Simulation summary

r2SCAN+rVV10 run on bare Si0.5Ge0.5(100), with buckled dimers (p(2×2)), surface Si atom (bonded to 2 Si and Ge, and to N of the adsorbate; 0.6 Å below the adsorbate-free surface's top heavy atom) beside intact adsorbed Hf(NMe2)4, coverage 0.82 per nm² (remark: one random arrangement of the alloy; a bond of the surface opens) finished: minimum Si–Si bond length = 2.35 Å, d_max(Si–Si) = 2.36 Å, r(Si-Ge) = 2.45 Å, surface–adsorbate Si–N bond length = 1.85 Å
CCSD(T)//ωB97X-D3(BJ) run on protonolysis reaction WO(NH2)2F2(g) + NH3(g) → WO(NH2)3F(g) + HF(g) (remark: the same calculation in ωB97M-V missed its lab check on transition metals' reaction enthalpies) finished: ΔH_rxn at 298 K = 36.3 kJ mol⁻¹
rev-vdW-DF2 run on bare Ti(0001), ordered monolayer of the phosphonic acid C12H27O3P (R-PO(OH)2 → RPO3H* + ½ H2, R = dodecyl), 3.85 molecules per nm², 2 per cell (remark: not checked against measurements; r2SCAN+rVV10's magnetism here may be an artefact; a packing that reacted further is lower, so the layer may not last; without spin, though the layer may be magnetic) finished: SAM formation energy per molecule vs the unfunctionalized surface and gas-phase precursor (negative if exothermic) = -4.72 eV, area-normalized reaction energy with respect to the uncoated substrate and the vapor (negative values favorable) = -18.2 eV/nm²
r2SCAN ΔSCF on r2SCAN+rVV10 geometries run on Si(110):H with a single H on every topmost Si atom, C atom (in C5H3F6O2; bonded to 3 F and C; one of 2 alike) of reacted hexafluoroacetylacetone (enol) (turned into C5H3F6O2 (with H from the slab, on Si)), coverage 0.80 per nm² (remark: its lab check passed, but had no case like this; other products may be lower) finished: binding energy Eb of the carbon 1s level with respect to the vacuum level of the surface without adsorbates (calibrated to one measured line) = 296.97 eV
LAK on r2SCAN geometries run on MgZnO2:Ce (Pmc2₁, No. 26) with Ce substituting for 3.12% of the Zn (6.6×10²⁰ cm⁻³), ordered alloy, periodic array of neutral dopants, at the undoped r2SCAN lattice, no spin-orbit coupling (remark: not checked against measurements) finished: ratio of doped to pristine band group velocity at the Fermi level, with supercell folding corrected for = 0.96, Fermi-surface spectral weight of the unfolded band = 92 %, Ce character of the band at the Fermi surface = 6.2 %, fraction of the band on the replaced host atom prior to doping, at the Fermi surface = 1.0 %
HSE06 (partly with r2SCAN force constants) + T-matrix and Boltzmann transport run on beta-Si3N4 [P63/m], Se on N's site, 2c (on the threefold axis) N site, charge -1, no free-carrier scattering, 1e20 defects/cm³, averaged over directions (remark: the same calculation in r2SCAN missed its lab check on dopants that give free carriers; the defect's scattering is probably a little low; may not be converged in the phonon mesh; this method makes the pure crystal's conductivity far too high) finished: thermal resistivity increment ΔW (300 K) = 8.7 m K/kW
r2SCAN meta-GGA run on vacancy-compensated Gd-doped HfO2 (monoclinic, P21/c) with 6.25% Gd on cation sites and 1.56% vacancies on O sites, clamped to the polar phase's (001) plane at 0% biaxial strain, in its own lowest orientation, one quasi-random Hf30Gd2O63 cell (remark: not checked against measurements) finished: relative energy with respect to the ferroelectric Pca2_1 film = -36.2 meV per formula unit
r2SCAN meta-GGA run on amorphous In-Ga-Zn oxide (In:Ga:Zn = 1:3:6), O atom (bonded to 1 Ga and 2 Zn; 2.90 Å from the defect) at interstitial H (charge +1; as a hydroxyl; nearest metals Zn at 2.3 Å, Ga at 2.5 Å, Ga at 2.6 Å, Zn at 2.7 Å and Ga at 3.1 Å) (remark: not checked against measurements; a learned potential made the glass; without the cell's charged background, about 0.2 eV higher per unit of positive charge; with the core hole its sign may differ) finished: initial-state O 1s core-level shift (CLS) from the mean O binding energy in the defect-free film = 0.04 eV, initial-state O 1s core-level binding energy shift relative to the same atom in the defect-free structure = 0.36 eV
G0W0@ωB97X-D3(BJ)//ωB97X-D3(BJ) run on gaseous Se(NEtMe)2, name: bis(ethylmethylamido)selenium (remark: not checked against measurements) finished: BE of occupied level 18 (levels counted from the highest, degeneracies grouped) = 21.0 eV, BE of occupied level 19 (levels counted from the highest, degeneracies grouped) = 21.7 eV, BE of occupied level 20 (levels counted from the highest, degeneracies grouped) = 22.6 eV, BE of occupied level 21 (levels counted from the highest, degeneracies grouped) = 24.0 eV, BE of occupied level 22 (levels counted from the highest, degeneracies grouped) = 27.6 eV, BE of occupied level 23 (levels counted from the highest, degeneracies grouped) = 28.3 eV
r2SCAN+rVV10//rev-vdW-DF2 run on reaction Si3H8* → SiH3SiH2* + SiH3* on Ni-terminated δ-Ni2Si(100) (axes b < a < c) precovered with 5.7 Cl per nm², 1.05 nm² cell (remark: the same calculation in rev-vdW-DF2 missed its lab check on clean surfaces' barriers; the layer rearranges into a higher form than its reference, and a lower one may exist; an adsorbate has partly split; only an estimate, as no saddle converged) finished: activation energy of the reverse reaction from the separately adsorbed products = 2.60 eV
r2SCAN meta-GGA run on silicon-doped AlP (F-43m) with a dopant concentration of 7.6×10²⁰ atoms/cm³ (3.12% of the aluminum replaced), periodic array of neutral dopants, at the undoped r2SCAN lattice (remark: not checked against measurements) finished: mean stress-free linear lattice strain = -0.193 %, lattice strain Δa/a0 normalised by the number of dopant atoms per unit volume = -2.53 Å³, computed band gap change due to dopant-induced lattice strain alone = -0.010 eV
ωB97M-V with measured sublimation enthalpies run on reaction Cu(acac)2(g) + Si2H6(g) → Cu(s) + 2 SiH3OC(CH3)(CHC(CH3)(O))(g), acac: acetylacetonate (remark: this method missed its lab check) finished: 298 K reaction enthalpy = -1.63 eV
r2SCAN on r2SCAN+rVV10 geometries run on p(2×2)-O/Pt(111) (0.25 ML, fcc hollow), Ru atom (in C10H9Ru; bonded to 10 C, and to Pt of the surface) of the adsorbed product of the step RuCp2 → C10H9Ru* + H* (RuCp2 dissociates at a C-H bond of a ring), coverage 0.94 per nm² (remark: the program warned about the relaxation's electronic state; the product may have lower forms) finished: Bader charge on Ru in the ground state = 0.66 e, Bader charge on Ru in the core-hole state, including the charge of the hole = 0.38 e, change in adsorbate Bader electron population from the ground state to the core-hole state (overestimates electron transfer) = 0.84
r2SCAN meta-GGA run on Ag segregant at the N-terminated Ru(0001)/TiN(111) coincidence interface, one solute atom per 1.01 nm², matched at 16:13 surface cells, rotated by 13.9°, TiN strained by 0.3% and 0.3% (remark: this method missed its lab check; an idealized interface, with no sites tried inside the TiN) finished: Rice-Wang change in cleavage work per impurity atom (negative when embrittling), impurity left on the TiN side of the cleaved interface = -0.72 eV, W_sep(segregated) − W_sep(clean) per unit area, solute on the TiN fracture surface = -0.11 J m-2
TASK run on interstitial O near SiO2 on Si-strained Si0.5Ge0.5(001), 7.0 Å into the Si0.5Ge0.5 from interface 2, bonded to 2 Si at charge 0 (remark: one site in one model; shallow levels aren't counted) finished: stable charge state for EF from EV to EC in Si0.5Ge0.5 = 0.00 e
harmonic transition-state theory on optB88-vdW//rev-vdW-DF2 run on OH* + * → H* + O* on Al/Ru-terminated RuAl(110), with * a surface site (remark: the same calculation in rev-vdW-DF2 missed its lab check on barriers) finished: base-10 logarithm of the forward reaction rate constant in s⁻¹ at 200 °C = 5.5, base-10 logarithm of the forward reaction rate constant in s⁻¹ at 300 °C = 6.8, base-10 logarithm of the forward reaction rate constant in s⁻¹ at 400 °C = 7.6, log10(k_rev/s⁻¹) at 300 °C, per site at unit coverages = 1.3
r2SCAN meta-GGA run on Rh [Fm-3m], in shear on (001) along [110], other stresses relaxed (remark: not checked against measurements; in r2SCAN an instability sets in before the peak) finished: engineering shear strain at peak shear stress = 18.6 %
PBEsol on r2SCAN+rVV10 geometries run on short-circuited capacitor of tetragonal P4mm BaTiO3 (001) between a SrO-terminated SrRuO3(001) bottom electrode and an Ag(001) top electrode, 17 cation planes thick, ending in TiO2, cubic perovskite SrRuO3 and fcc Ag strained to fit the film, abrupt single-domain model, polarized away from the top interface (remark: not checked against measurements; sensitive to spin; carriers spilled into the film in r2SCAN+rVV10, so barriers and fields reflect a pinned band edge, not the interface) finished: Ez in the film (+z along the out-of-plane polarization) = 0.2 MV/cm
HSE06 hybrid DFT run on monoclinic ZrO2 [P21/c], Nb on Zr's site, net spin 1 μB at charge 0 and 2 μB at charge -1 finished: acceptor ionization energy (0/1-) = 4.46 eV, Ec − ε(0/1-) = 0.83 eV
r2SCAN-D4/SMD//B3LYP-D4 with no outer waters run on aqueous conversion of [Ga(C2H3N3)2(OH)(H2O)3]²⁺ (octahedral, singlet, ligand bound by 2 ring N, protonated at ring N ×2) to [Ga(C2H3N3)2(OH)(H2O)2]²⁺ (trigonal bipyramidal, singlet, ligand bound by 2 ring N, protonated at ring N ×2), balanced by liquid water; ligand, in any protonation state: 1,2,4-triazole (remark: not checked against measurements) finished: ΔG°(25 °C) = 13.9 kJ mol⁻¹
harmonic transition-state theory on optB88-vdW//rev-vdW-DF2 run on CH3CH2I(a) → CH2CH2I(a) + H(a) on the Mo(110) surface with a preadsorbed iodine density of 5.3 atoms/nm², 1.12 nm² cell (remark: the same calculation in rev-vdW-DF2 missed its lab check on clean surfaces' barriers; the barrier may be too high, as the path starts above the reactants' lowest state; the saddle is mainly another motion than the bond's breaking; further bonds break past the saddle) finished: base-10 logarithm of the forward reaction rate constant in s⁻¹ at 200 °C = 7.8, base-10 logarithm of the forward reaction rate constant in s⁻¹ at 300 °C = 8.6, base-10 logarithm of the forward reaction rate constant in s⁻¹ at 400 °C = 9.2
HSE06 on r2SCAN geometries run on Mo atom dissolved interstitially in amorphous Y2Si2O7, charge 0, mean over cells (remark: not checked against measurements; a learned potential made the glass; a lower path may be missing) finished: activation barrier for moving 10 Å from the ground-state site = 3.14 eV
HISS run on monoclinic HfO2 [P21/c], Ti on Hf's site next to interstitial N, net spin 1 μB at charge -2 and 0 μB at charge -3, in a metastable form at charge -2 (remark: one charge is never the lowest (negative U); the same atoms are lower as another defect; such values missed their lab check) finished: Eem for electron capture at q = -2 (vertical, if radiative) = 1.35 eV, vertical photoionization energy for electron emission from charge state -3 = 5.10 eV
GGA-PBEsol run on wurtzite GaN with Be on 12.5% of the cation sites and Si on 12.5% of the cation sites, stress-free, one quasi-random Ga36Be6Si6N48 cell, lowest unconstrained path found for polarization reversal in 48 formula units (remark: not checked against measurements) finished: ferroelectric switching barrier = 93.4 meV per formula unit